Simulation summary

gaseous GaMe3(OMe2)⁻, doublet, in loosely held pieces, anion of: (dimethyl ether)trimethylgallium by ωB97X-D3(BJ) (remark: the ion is at best metastable) => distance between the closest pair of gallium and carbon atoms 2.037 Å, Ga–O distance 4.865 Å
the reaction Ru(CH3CH(CH2)CH3)F4* + H* → RuF4* + CH3CH(CH3)CH3* on Al-terminated RuAl(100) by r2SCAN+rVV10//rev-vdW-DF2 (remark: the same calculation in rev-vdW-DF2 missed its lab check; the saddle is only one stage's, and another may be higher; a much lower path may exist; DFT didn't follow the whole path) => ΔE‡ from the separately adsorbed reactants 1.07 eV
a-SiO2 with an OH site density of 4.1 sites/nm², (cyclopentadienyl)tris(dimethylamido)hafnium adsorbed on a full inhibitor layer of HCOOH (bound by HCOOH + OH* → CHO2* + H2O; 4.1 per nm²), cell footprint 1.45 nm², gas pressure set to 10 Pa by transition-state theory on ωB97M-V//r2SCAN+rVV10 (remark: not checked against measurements; one patch of a glass that a learned potential made; the slab has a lower form; with estimated vibrations) => log10 of the fractional coverage of physisorbed or chemisorbed intact molecules in equilibrium with the gas at 250 °C, not counting reactions -9.2
diamond-cubic Ge in Fd-3m, Si on Ge's site, neutral by DFT-r2SCAN => silicon–germanium distance for the 4 closest germanium neighbors 2.42 Å, Si–Ge bond-stretching stiffness for each of the 4 Ge atoms closest to Si 7.0 eV/Å²
Mo in Im-3m, step running along the [1-11] direction on the (110) facet, Mo atom coordinated by 8 atoms within 3.25 Å, non-reconstructed (5 4 -1) vicinal with single-height steps separating terraces of width 11.5 Å by DFT-PBEsol => z − z_bulk (z along the outward normal of the vicinal surface) -0.19 Å, mean bond-length relaxation (d − d_bulk)/d_bulk -2.9 %, centre of the occupied d band (εd − EF) -2.19 eV
Si, interstitial H atom, net spin moment: 1 μB for charge 0, 0 μB for charge -1, metastable defect configuration for charge 0 by DD-r2SCAN (remark: one charge is never the lowest (negative U); such values missed their lab check) => vertical photoluminescence energy for electron capture at charge 0 0.49 eV, optical ionization energy (vertical) for electron detrapping from charge -1 0.78 eV, classical (Franck-Condon) emission energy for radiative hole capture at charge -1 0.37 eV, vertical hole photoionization energy of the defect in charge state 0 0.66 eV
initially clean TiN(100) after adsorption of 22.4 O atoms per nm², removal of one surface atom as NO(g), lateral cell area of 0.71 nm² by rev-vdW-DF2//r2SCAN+rVV10 (remark: not checked against measurements; a rebuilt layer, which a real surface needn't reach; an upper bound; the slab may be too thin) => energy of removal at the most favourable site found, using surface ligands where any are needed 5.64 eV
amorphous indium-zinc oxide (2:1 In:Zn), In atom (bonded to 5 O; to 6 O without the defect; 3.96 Å from the defect) at interstitial H (charge -1; as a hydroxyl; nearest metals Zn at 2.5 Å, Zn at 2.6 Å, In at 2.6 Å, In at 2.6 Å and In at 2.8 Å) by DFT-r2SCAN (remark: not checked against measurements; a learned potential made the glass; it may ionize in a larger cell; metals trap two of the electrons, and in HSE06 such forms are almost never as stable as charge +1; includes a lasting rearrangement of the glass; without the cell's charged background, about 0.2 eV higher per unit of positive charge; with the core hole its sign may differ) => initial-state chemical shift of the In 1s binding energy from its mean in the defect-free film 0.65 eV, initial-state In 1s core-level binding energy shift relative to the same atom in the defect-free structure 0.47 eV
reaction AlH(Me-amd)* → Al(Me-amd)* + H* on Al/Ni-terminated NiAl(110), Me-amd: N,N'-dimethylacetamidinate by RPBE//rev-vdW-DF2 (remark: this method puts whole depositions too far uphill) => reaction energy at infinite separation of the adsorbed species -0.09 eV
a-InGaZnO4 with an OH site density of 6.9 sites/nm², tricarbonyl(trimethylenemethane)ruthenium adsorbed on a full inhibitor layer of butanethiol (bound by BuSH + OH* → C4H9S* + H2O; 5.2 per nm²), less one molecule per cell,, lateral cell area: 1.16 nm² by r2SCAN+rVV10 (remark: not checked against measurements; one patch of a glass that a learned potential made; the slab has a lower form) => molecular ΔE_ads (negative for binding) -0.49 eV
hydroxylated monoclinic HfO2(-111), with 2.3 terminal OH and 2.3 bridging OH per nm², surface Hf atom (bonded to 6 O, and to S of the adsorbate; 1.8 Å below the adsorbate-free surface's top heavy atom) beside intact adsorbed H2S, coverage 0.76 per nm² by HSE06 ΔSCF on r2SCAN+rVV10 geometries (remark: its lab check passed, but had no case like this; its calibration, in a metal, may not carry over; less sure for a transition metal in a compound) => hafnium 4f7/2 ionisation energy referred to the adsorbate-free surface's vacuum level after calibration against a single measured line 21.43 eV
hexagonal La2O3 in P-3m1, vacancy of La, charge 0, spin 1/2, about C1 symmetry by PBEsol on HSE06 geometries (remark: a lower, rearranged state exists; the state is in doubt) => N↑ − N↓ summed over all La atoms 0.00 electrons, N↑ − N↓ summed over all O atoms 1.00 electrons